{"formula": "clean Pt(111) surface", "case": "reaction Ru(tmm)(CO)3 → C7H5O3Ru* + H* (by C-H scission; Ru(tmm)(CO)3 = tricarbonyl(trimethylenemethane)ruthenium) at a full inhibitor layer of acetic acid (bound by AcOH → C2H3O2* + ½ H2; 7.2 per nm²), 1.67 nm² supercell, gas pressure 10 Pa", "xc": "transition-state theory on optB88-vdW//r2SCAN+rVV10", "remark": "not checked against measurements; a structure isn't fully relaxed; an inhibitor lifts off the surface, over an unknown barrier; from a constrained structure, not a true saddle; includes a rearrangement of the surface; other bonds change too; the inhibitors move aside, over an unknown barrier; with estimated vibrations", "log10 of the rate constant of the reaction from the adsorbed state in s⁻¹ (250 °C)": -24.7}
{"formula": "clean Cu(111) surface", "case": "(2,4-dimethylpentadienyl)(ethylcyclopentadienyl)ruthenium adsorbed on a full inhibitor layer of 3-hexyne (bound by hexyne → C6H9* + ½ H2; 2.7 per nm²), less one molecule per cell,, 1.48 nm² surface unit cell", "xc": "r2SCAN+rVV10", "shortest distance from the molecule's H to the surface's Cu [Å]": 2.55, "height of the precursor's Ru above the undisturbed layer's top heavy atom [Å]": 1.8, "net Bader charge of the adsorbed molecule [e]": -0.02}
{"formula": "amorphous Al2O3 with 7.2 OH/nm²", "case": "reaction O-H* + AsH3 → O-AsH2* + H2 (with that O pulled off the surface in the product's settled form, so that the unit has no bond to the surface), 1.11 nm² surface unit cell", "xc": "rev-vdW-DF2//r2SCAN+rVV10", "remark": "r2SCAN+rVV10 missed its lab check on barriers; a lower path may exist; one patch of a glass that a learned potential made; the slab has a lower form", "activation barrier (from the adsorbed state) [eV]": 1.82, "transition-state energy (relative to the separated reactants) [eV]": 1.47}
{"formula": "clean Mo(110) surface", "case": "tricarbonyl(2,3-dimethylbutadiene)ruthenium adsorbed, 1.12 nm² surface unit cell", "xc": "r2SCAN+rVV10", "shortest distance from the molecule's Ru to the surface's Mo [Å]": 2.74}
{"formula": "model native oxide of copper, Cu2O(100) with 5.6 bridging OH per nm², holding the surface product of O-H* + WCl5 → O-WCl4* + HCl", "case": "reaction WCl4* + H2 → WHCl3* + HCl, 1.43 nm² surface unit cell", "xc": "HSE06-D3(BJ)//r2SCAN+rVV10", "remark": "not checked against measurements", "activation barrier (from the adsorbed state) [eV]": 1.15, "transition-state energy (relative to the separated reactants) [eV]": 1.20, "reaction energy (from the separated reactants to the adsorbed products) [eV]": 0.66, "reaction energy (from the separated reactants to the separated products) [eV]": 1.08, "desorption energy of the gaseous product [eV]": 0.41}
{"formula": "pristine (100) surface of TiN", "case": "reaction [C2H5S]* + MoCl5 → Cl* + [C2H5S]MoCl4* at a full inhibitor layer of diethyl disulfide (bound by Et2S2 → 2 C2H5S*; 2.8 per nm²), 1.78 nm² surface unit cell", "xc": "rev-vdW-DF2//r2SCAN+rVV10", "remark": "not checked against measurements", "reaction energy (from the separated reactants to the adsorbed products) [eV]": -0.76}
{"formula": "chlorinated (-111) surface of monoclinic HfO2 with terminal and bridging Cl coverages of 2.3 and 6.9 nm⁻², respectively", "case": "RuO4 adsorbed, 1.31 nm² surface unit cell", "xc": "ωB97M-V//r2SCAN+rVV10", "remark": "not checked against measurements; includes the strain of a crowded layer", "molecular adsorption energy (negative if bound) [eV]": -0.39}
{"formula": "amorphous SiO2 with 4.1 OH/nm²", "case": "reaction O-[C10H23Si]* + MoCl5 → O-MoCl4* + [C10H23Si]Cl at a full inhibitor layer of (dimethylamino)dimethyl(octyl)silane (bound by SiMe2(nOct)(NMe2) + H* → SiC10H23* + C2H7N; 2.8 per nm²), 1.45 nm² surface unit cell", "xc": "r2SCAN+rVV10", "remark": "not checked against measurements; one patch of a glass that a learned potential made; the slab has a lower form", "transition-state energy (relative to the separated reactants) [eV]": 1.58, "activation barrier (from the adsorbed state) [eV]": 2.41, "reaction energy (from the separated reactants to the adsorbed products) [eV]": 0.60, "reaction energy (from the separated reactants to the separated products) [eV]": 0.50}
{"formula": "clean W(110) surface", "case": "reaction [C8H18O3P]H* + MoCl5 → [C8H18O3P]MoCl4* + HCl at a full inhibitor layer of octylphosphonic acid (bound by OctPO3H2 → PC8H18O3* + ½ H2; 5.4 per nm²), 1.48 nm² surface unit cell", "xc": "r2SCAN+rVV10", "remark": "not checked against measurements; from a constrained structure, not a true saddle", "transition-state energy (relative to the separated reactants) [eV]": 1.51}
{"formula": "amorphous WO3 with 4.1 OH per nm² (a model of tungsten's native oxide), carrying the product of O-H* + Ru(acac)2(CO)2 → O-Ru(acac)(CO)2* + Hacac", "case": "reaction Ru(acac)(CO)2* + H2 → RuH(CO)2* + Hacac, 1.46 nm² supercell, gas pressure 10 Pa", "xc": "transition-state theory on ωB97M-V//r2SCAN+rVV10", "remark": "not checked against measurements; a lower path may exist; one patch of a glass that a learned potential made; the precursor's own reaction is doubtful", "Arrhenius activation energy of the reaction from the adsorbed state (250 °C) [eV]": 1.35, "log10 of the rate constant of the reaction from the adsorbed state in s⁻¹ (250 °C)": -2.4, "log10 of the reverse rate constant in s⁻¹ (250 °C)": 0.6, "log10 of the reaction probability per collision (250 °C)": -15.8}
{"formula": "Si(100)-(2×1), with one NH2 and one H on each dimer, and every NH2 on the same side of the row", "case": "reaction Si-H* + Ru(dmbd)(CO)3 → Si-Ru(CO)3(dmbd·H)* (Ru(dmbd)(CO)3 = tricarbonyl(2,3-dimethylbutadiene)ruthenium), 1.18 nm² cell", "xc": "ωB97M-V//r2SCAN+rVV10", "remark": "not checked against measurements", "reaction energy (from the separated reactants to the adsorbed products) [eV]": -0.28}
{"formula": "bare cubic-phase TaN(100) with a distortion", "case": "reaction BuSH → SBu* + H* (by S-H scission, on the surface's metal atoms; BuSH = butanethiol), 1.54 nm² supercell, gas pressure 10 Pa", "xc": "transition-state theory on r2SCAN+rVV10", "remark": "this method missed its lab check on sticking probabilities; a structure isn't fully relaxed; its electronic state is in doubt; the ideal slab's distortion is peculiar to this cell", "log10 of the reverse rate constant in s⁻¹ (250 °C)": -1.0}
{"formula": "bare CoSi2(111), ending in a Si-Co-Si trilayer", "case": "reaction [C6H6N]* + MoCl5 → Cl* + [C6H6N]MoCl4 at a full inhibitor layer of aniline (bound by aniline → C6H6N* + H*; 3.6 per nm²), less one molecule per cell,, 1.10 nm² cell", "xc": "rev-vdW-DF2//r2SCAN+rVV10", "remark": "not checked against measurements; from a constrained structure, not a true saddle", "transition-state energy (relative to the separated reactants) [eV]": -1.57, "activation barrier (from the adsorbed state) [eV]": 0.23}
{"formula": "bare NiSi(010) slab cut from the Pnma cell with b as its shortest edge", "case": "reaction Hf(NMe2)4 → C8H23HfN4* + H* (by C-H scission; Hf(NMe2)4 = tetrakis(dimethylamido)hafnium) at a full inhibitor layer of butanethiol (bound by BuSH → C4H9S* + H*; 4.4 per nm²), 1.13 nm² supercell, gas pressure 10 Pa", "xc": "transition-state theory on rev-vdW-DF2//r2SCAN+rVV10", "remark": "not checked against measurements; a product has no bond to the surface, and might desorb; the slab has a lower form; with estimated vibrations", "log10 of the reverse rate constant in s⁻¹ (250 °C)": 4.0}
{"formula": "clean Ru(0001) surface", "case": "reaction HfCl4 → HfCl3* + Cl* at a full inhibitor layer of 1-hexene (bound by BuCHCH2 → C6H11* + ½ H2; 4.4 per nm²), 1.57 nm² surface unit cell", "xc": "optB88-vdW//r2SCAN+rVV10", "remark": "not checked against measurements; the inhibitors move aside, over an unknown barrier", "reaction energy (from the separated reactants to the adsorbed products) [eV]": -0.28}
{"formula": "amorphous MoO3 with 4.1 OH per nm² (a model of molybdenum's native oxide)", "case": "reaction Ru(tmm)(CO)3 → Ru(tmm)(CO)2* + CO (Ru(tmm)(CO)3 = tricarbonyl(trimethylenemethane)ruthenium) at a full inhibitor layer of acetic acid (bound by AcOH + OH* → C2H3O2* + H2O; 4.1 per nm²), 1.46 nm² cell", "xc": "optB88-vdW//r2SCAN+rVV10", "remark": "not checked against measurements; from a constrained structure, not a true saddle; one patch of a glass that a learned potential made; the reference layer relaxed to a lower form", "shift of the transition-state energy by the inhibitor (inhibited less uninhibited surface, each at its best site) [eV]": 0.47}
{"formula": "amorphous Si3N4, surface groups: 4.3 NH2/nm² + 4.3 NH/nm²", "case": "reaction N-[C6H12BO2]* + Hf(NMe2)4 → N-Hf(NMe2)3* + [C6H12BO2]NMe2 (Hf(NMe2)4 = tetrakis(dimethylamido)hafnium) at a full inhibitor layer of pinacolborane (bound by HBpin + H* → BC6H12O2* + H2; 1.7 per nm²), less one molecule per cell,, 1.16 nm² surface unit cell", "xc": "rev-vdW-DF2//r2SCAN+rVV10", "remark": "not checked against measurements; its edge-sharing tetrahedra may be unusually reactive; one patch of a glass that a learned potential made; the slab has a lower form", "transition-state energy (relative to the separated reactants) [eV]": 1.36, "reaction energy (from the separated reactants to the adsorbed products) [eV]": 0.60, "reaction energy (from the separated reactants to the separated products) [eV]": -0.49}
{"formula": "AlN(0001), with NH2 on three in four of the top Al atoms and NH3 on the rest, carrying the product of Ru(chd)(CO)3 → Ru(chd)(CO)2* + CO", "case": "reaction Ru(chd)(CO)2* + H2 → Ru(chd)(CO)2(H2) (which leaves the surface), 1.00 nm² cell, gas at 10 Pa", "xc": "transition-state theory on rev-vdW-DF2//r2SCAN+rVV10", "remark": "not checked against measurements; a barrierless path may exist; the polar slab has an unscreened field; the surface rearranged as it relaxed", "Arrhenius activation energy of the reaction from the adsorbed state (250 °C) [eV]": 0.49, "log10 of the rate constant of the reaction from the adsorbed state in s⁻¹ (250 °C)": 10.7, "log10 of the reverse rate constant in s⁻¹ (250 °C)": 11.7, "log10 of the reaction probability per collision (250 °C)": -2.6}
{"formula": "hydroxylated monoclinic ZrO2(-111), with 4.5 bridging OH per nm², carrying the product of O-H* + Ru(EtCp)(dmpd) → O-Ru(EtCp)* + Hdmpd", "case": "reaction Ru(EtCp)* + H2 → RuH* + EtCpH, 1.33 nm² cell", "xc": "HSE06-D3(BJ)//r2SCAN+rVV10", "remark": "not checked against measurements", "reaction energy (from the separated reactants to the separated products) [eV]": 2.80}
{"formula": "pristine (110) surface of RuO2", "case": "reaction HfCl4 → HfCl3* + Cl*, 1.18 nm² surface unit cell", "xc": "RPBE//r2SCAN+rVV10", "remark": "r2SCAN+rVV10 missed its lab check on barriers; its electronic state is in doubt; r2SCAN+rVV10's magnetism here may be an artefact", "activation barrier (from the adsorbed state) [eV]": 0.22, "transition-state energy (relative to the separated reactants) [eV]": -0.87}
{"formula": "bare Rh(111)", "case": "reaction Hf(NMe2)4 → C8H23HfN4* + H* (by C-H scission; Hf(NMe2)4 = tetrakis(dimethylamido)hafnium) at a full inhibitor layer of aniline (bound by aniline → C6H6N* + ½ H2; 3.0 per nm²), 0.99 nm² cell", "xc": "optB88-vdW//r2SCAN+rVV10", "remark": "not checked against measurements; a product has no bond to the surface, and might desorb; its electronic state is in doubt; r2SCAN+rVV10's magnetism here may be an artefact", "reaction energy (from the separated reactants to the adsorbed products) [eV]": -0.36}